Computed values

According to r²SCAN, the neutral As vacancy (next to 4 In) in In₅Ga₂As₃Sb₄ (No. 8) (supercell size: 42 atoms) has a mean outward shift of the defect site's first shell of neighbours of -0.383 Å and a largest shift of a host atom of 1.085 Å.

At the GGA-PBEsol level, the neutral Ti vacancy in TiMn₄Sn (No. 216) (supercell size: 24 atoms) shows a mean outward shift of the defect site's first shell of neighbours of -0.010 Å and a largest shift of a host atom of 0.148 Å.

At the r²SCAN level, the neutral Fe vacancy (next to 4 Fe and 8 Pd) in Fe₃Pd₅ (No. 65) (supercell size: 32 atoms) shows a mean outward shift of the defect site's first shell of neighbours of -0.024 Å and a largest shift of a host atom of 0.067 Å.

According to r²SCAN, a neutral Cu-on-Sn antisite in Ni₂CuSn (No. 123) (supercell size: 32 atoms) has a mean outward shift of the defect site's first shell of neighbours of -0.059 Å and a largest shift of a host atom of 0.088 Å.

At the r²SCAN level, the neutral O vacancy (site 5 of 8) in TiHf₂NbO₈ (No. 25) (supercell size: 24 atoms) shows a mean outward shift of the defect site's first shell of neighbours of 0.020 Å and a largest shift of a host atom of 0.131 Å.

At the r²SCAN level, a neutral Hf vacancy (site 3 of 3) in Hf3Zr2VN6 (P4mm) (48-atom cell) (remark: not the ground state) shows a mean outward shift of the defect site's first shell of neighbours of 0.094 Å and a largest shift of a host atom of 0.164 Å.

At the r²SCAN level, the neutral Pt vacancy (site 3 of 3) in Pt₅Ag₃ (No. 8) (supercell size: 32 atoms) shows a mean outward shift of the defect site's first shell of neighbours of -0.041 Å and a largest shift of a host atom of 0.178 Å.

At the r²SCAN level, the neutral Ta vacancy in KLi₆TaO₆ (No. 166) (supercell size: 56 atoms) shows a mean outward shift of the defect site's first shell of neighbours of 0.245 Å and a largest shift of a host atom of 0.345 Å.

According to r²SCAN, a neutral Sn-on-Rh antisite (site 1 of 3) in Sr₂Rh₄Ga₃Sn (No. 115) (supercell size: 30 atoms) has a mean outward shift of the defect site's first shell of neighbours of 0.201 Å and a largest shift of a host atom of 0.224 Å.

At the r²SCAN level, a neutral Pt-on-Si antisite (site 1 of 2) in Ti2Pt2GeSi (R3m) (48-atom cell) shows a mean outward shift of the defect site's first shell of neighbours of 0.148 Å and a largest shift of a host atom of 0.148 Å.

According to r²SCAN, a neutral Se-on-Mg antisite in MgAl₂Se₄ (No. 111) (supercell size: 28 atoms) has a mean outward shift of the defect site's first shell of neighbours of 0.108 Å and a largest shift of a host atom of 0.177 Å.

According to rVV10, the neutral S vacancy (site 6 of 9) in TiSn₄S₉Se (No. 1) (supercell size: 30 atoms) has a mean outward shift of the defect site's first shell of neighbours of 0.058 Å and a largest shift of a host atom of 0.650 Å.

At the HSE level, the neutral S vacancy (site 3 of 3) in BeLa₃CrS₇ (No. 173) (supercell size: 24 atoms) (remark: not the ground state) shows a mean outward shift of the defect site's first shell of neighbours of 0.608 Å and a largest shift of a host atom of 0.616 Å.

At the r²SCAN level, the neutral Ni vacancy (next to 4 Fe, 4 Ni and 4 Pt) in Fe₄Pt₃Ni₅ (No. 123) (supercell size: 48 atoms) shows a mean outward shift of the defect site's first shell of neighbours of -0.014 Å and a largest shift of a host atom of 0.074 Å.

According to r²SCAN, the neutral Ge vacancy (site 2 of 3) in SiGe (No. 5) (supercell size: 30 atoms) has a mean outward shift of the defect site's first shell of neighbours of -0.240 Å and a largest shift of a host atom of 0.347 Å.

According to r²SCAN, the neutral Y vacancy (next to 6 Sb) in Y₄Sb₃Bi (No. 221) (supercell size: 32 atoms) has a mean outward shift of the defect site's first shell of neighbours of 0.003 Å and a largest shift of a host atom of 0.036 Å.

At the r²SCAN level, a neutral As-on-Sb antisite in InGa₃As₂Sb₂ (No. 35) (supercell size: 32 atoms) shows a mean outward shift of the defect site's first shell of neighbours of -0.133 Å and a largest shift of a host atom of 0.139 Å.

According to r²SCAN, a neutral Zr-on-Hf antisite (13-fold site) in Hf₃ZrRh₂ (No. 123) (supercell size: 24 atoms) has a mean outward shift of the defect site's first shell of neighbours of 0.009 Å and a largest shift of a host atom of 0.016 Å.

According to r²SCAN, a neutral Mg-on-Ir antisite (site 2 of 2) in Mg₃Ir₂ZnSi₂ (No. 156) (supercell size: 32 atoms) has a mean outward shift of the defect site's first shell of neighbours of 0.158 Å and a largest shift of a host atom of 0.159 Å.

At the HSE06+D3 level, the neutral Se vacancy (site 2 of 3) in Sb₄SSe₃Te₂ (No. 8) (supercell size: 30 atoms) shows a mean outward shift of the defect site's first shell of neighbours of -0.235 Å and a largest shift of a host atom of 0.385 Å.

At the r²SCAN level, the neutral Ag vacancy in Au₂AgTe₄ (No. 15) (supercell size: 28 atoms) shows a mean outward shift of the defect site's first shell of neighbours of -0.106 Å and a largest shift of a host atom of 0.136 Å.

At the r2SCAN+rVV10 level, the neutral Mo vacancy (next to 6 S) in Mo₂V₂S₅Te₃ (No. 156) (supercell size: 36 atoms) shows a mean outward shift of the defect site's first shell of neighbours of 0.090 Å and a largest shift of a host atom of 0.299 Å.

According to r²SCAN, a neutral Zn vacancy in wurtzite ZnS (P63mc) (36-atom cell) has a mean outward shift of the defect site's first shell of neighbours of -0.021 Å and a largest shift of a host atom of 0.073 Å.

At the GGA-PBEsol level, the neutral Ag vacancy in Sr₃Ag₂Zn₂P₄ (No. 164) (supercell size: 33 atoms) shows a mean outward shift of the defect site's first shell of neighbours of -0.021 Å and a largest shift of a host atom of 0.142 Å.

According to HSE, a neutral In vacancy (site 2 of 2) in In3Ga2N5 (Imm2) (30-atom cell) has a mean outward shift of the defect site's first shell of neighbours of 0.185 Å and a largest shift of a host atom of 0.262 Å.

At the r²SCAN level, a neutral Mo vacancy in Ti2MoRu (P4/mmm) (32-atom cell) shows a mean outward shift of the defect site's first shell of neighbours of -0.025 Å and a largest shift of a host atom of 0.031 Å.

According to r²SCAN, the neutral Sc vacancy in ScRhAu₂ (No. 123) (supercell size: 32 atoms) has a mean outward shift of the defect site's first shell of neighbours of -0.036 Å and a largest shift of a host atom of 0.086 Å.

At the r²SCAN level, the neutral In vacancy (site 3 of 4) in ScIn₄AlN₆ (No. 5) (supercell size: 36 atoms) shows a mean outward shift of the defect site's first shell of neighbours of 0.244 Å and a largest shift of a host atom of 0.303 Å.

At the r²SCAN level, a neutral Ni-on-Mn antisite in MnNi₂Zn (No. 123) (supercell size: 32 atoms) shows a mean outward shift of the defect site's first shell of neighbours of -0.025 Å and a largest shift of a host atom of 0.029 Å.

According to HSE, a neutral Tl-on-Y antisite in NaYTl₂Cl₆ (No. 148) (supercell size: 40 atoms) has a mean outward shift of the defect site's first shell of neighbours of -0.040 Å and a largest shift of a host atom of 0.139 Å.

At the r²SCAN level, the neutral O vacancy in AgBi₃O₄Br₂ (No. 38) (supercell size: 30 atoms) shows a mean outward shift of the defect site's first shell of neighbours of -0.127 Å and a largest shift of a host atom of 1.316 Å.

According to r²SCAN, the neutral Hf vacancy (next to 3 C and 3 N) in Hf₄Cr₂CN₅ (No. 164) (supercell size: 48 atoms) has a mean outward shift of the defect site's first shell of neighbours of 0.086 Å and a largest shift of a host atom of 0.112 Å.